DFT results

r2SCAN predicts that zinc orthosilicate-III has a rms displacement at 298 K (Zn, a) of 0.091 Å, a rms displacement at 298 K (Zn, b) of 0.081 Å, a rms displacement at 298 K (Zn, c) of 0.086 Å, a rms displacement at 298 K (Si, a) of 0.072 Å, a rms displacement at 298 K (Si, b) of 0.074 Å and a rms displacement at 298 K (Si, c) of 0.071 Å.